First-principles data

According to r2SCAN+rVV10, In3Sn2Mo2S4 in R-3m, rhombohedral has a density ρ of 6.25 g/cc, an energy above the lowest-energy combination of other phases of 37 meV atom⁻¹, a cohesive energy Ec of 4.07 eV per atom and a total DOS at the Fermi energy of 0.27 per eV per atom. According to DFT-r2SCAN, a (012)-oriented surface of DyTaN2 in Pnma, orthorhombic has a work function of 2.80 eV. At the r2SCAN+DMFT at 600 K with no U on the anions and a fixed double counting level, AcVO3 in I4/mcm (double counting: fixed, bands: r2scan, kelvin: 600, wavelength: 5000) (remark: as a metal, which may be false) shows a band gap in the paramagnetic state (DMFT optics) of 0.0 eV, a DMFT reflectance at 5000 nm of 82 %, an optical absorption coefficient α at λ = 5000 nm (DMFT) of 20.3 per μm, a ratio of DMFT to DFT optical spectral weight up to 0.5 eV of 35 %, a DMFT solar absorptance of a flat metal surface of 79 % and a T_vis of a 10 nm metal film from DMFT of 89 %. According to DFT-PBEsol, Ni2InP in Pmmn, orthorhombic has a total magnetic moment per atom of 0.00 Bohr magnetons per atom. At the DFT-r2SCAN level, In5Pb2Te2 in P4/nmm, tetragonal shows a hyperbolic window width ΔE of 0.16 eV, a metric chroma (C*) of 5, a CIELAB lightness of 89, an a* of -3, a color coordinate b* of -5 and a smallest eigenvalue of the plasma frequency tensor of 2.22 eV. At the r2SCAN's bands fitted to HSE06's (with spin-orbit coupling) level, MoPo2 in P63/mmc, hexagonal (temperature: 600, bands: hse06, carriers: electrons, doping: 19) shows an electronic band gap used (HSE06 hybrid functional, spin-orbit effects included) of 0.83 eV. At the r2SCAN+rVV10 level, SnSb2Te4 in R3m, rhombohedral shows a total magnetic moment per atom of 0.00 Bohr magnetons per atom. At the HSEsol level, MgCdSi2P4 in Pc, monoclinic shows a volume per atom of 20.7 Å3/atom. According to a fit to the RPA's screening (on r2SCAN's bands), Sb(BO3)(TeO3) in P21 has an inverse range of the dielectric screening of 1.36 Å⁻¹. According to optB86b-vdW, TaWSe in P4/nmm, tetragonal has a volume per atom of 18.4 Å3/atom. At the linear response in PBEsol level, InSnBi in R3m, rhombohedral shows an electron-phonon coupling constant λ of 1.30. At the DFT-r2SCAN level, a (112)-oriented surface of ScZrPd6 in P4/mmm, tetragonal shows a γ_surf of 1.81 J/m2. According to r2SCAN+rVV10, GaHfNI in Cmcm has a volume per atom of 23.8 Å3/atom. At the DFT-r2SCAN level, Sc3C2S2 in C2/m, monoclinic shows a volume per atom of 15.2 Å3/atom. At the DFT-r2SCAN level, Ba6SrYb2Al6O18 in R-3m, rhombohedral shows a rigidity modulus of 55 GPa and an E of 140 GPa. At the LDA against the same mixture level, Y6Bi5Te7 in C222, orthorhombic (compare: mixture) shows a LDA decomposition energy (compound minus competing-phase mixture) of 4 meV atom⁻¹. According to r2SCAN+rVV10, GeSe in R-3m, rhombohedral has a formation energy of -0.24 eV per atom. Experiment gives GeSe (Pnma) a formation enthalpy of -50.3 kJ/mol (298.15 K, fluorine combustion calorimetry). At the DFT-r2SCAN level, Ba2Ta5Nb9WO32 in P1, triclinic shows a bulk modulus B0 of 140 GPa. According to r2SCAN+rVV10, GaSiPSe in R3m has a formation energy of -0.39 eV per atom. At the DFT-HSE06 level, P2O5 in Fdd2, orthorhombic shows a calculated energy gap of 7.67 eV. When P2O5 (amorphous) is measured, the optical gap is 8.6 eV (UV absorption edge). At the DFT-r2SCAN level, Ag3Sb3Te2 in P4/mmm, tetragonal shows a bulk modulus B0 of 63 GPa. According to Meep, on r2SCAN+D4 with the gap of HSE06, Li4Ag2Te3 in P-3m1, trigonal has a wire-grid extinction ratio (ER) at λ = 248 nm of 43.4 dB and a wire-grid polarizer transmittance at 248 nm of 34 %. According to Boltzmann equation in PET-MAD, on a structure that the potential relaxed and DFT didn't, CdPtO3 in Cmcm (temperature: 300) has a MLIP-BTE fraction of phonon thermal conductivity arising from intermode tunneling at 300 K of 1.33 %, a relative contribution of four-phonon processes to the scattering of heat-carrying modes at 300 K, from the Boltzmann transport equation with a machine-learned potential of 9.1 %, a thermal-conductivity-weighted median phonon mean free path at 300 K from the BTE with a machine-learning interatomic potential of 20.0 nm, an a-axis lattice thermal conductivity at 300 K (BTE, machine-learned potential) of 25.70 W/(m·K), a κ_lat along the b axis at 300 K from the phonon Boltzmann equation with a machine-learned potential of 4.90 W/(m·K) and a lattice thermal conductivity along the c axis at 300 K (BTE, MLIP) of 13.14 W/(m·K). According to DFT-HSE06, CdAu2SnS4 in P2/c, monoclinic (temperature: 300) has a maximum directional lattice thermal conductivity κ_lat at T = 300 K (BTE with HSE06 force constants) of 6.29 W/(m·K), an average isotopically pure lattice thermal conductivity at 300 K (BTE, HSE06) of 3.67 W/(m·K), a four-phonon scattering rate normalized to the total rate for heat-carrying phonons at 300 K (BTE at the HSE06 level) of 15.1 %, a phonon MFP at 50% of cumulative κL at 300 K from the HSE06 Boltzmann transport equation of 94.9 nm, an a-axis lattice thermal conductivity at 300 K (BTE, HSE06) of 5.90 W/(m·K) and a HSE06-BTE κl ∥ b at 300 K of 1.81 W/(m·K).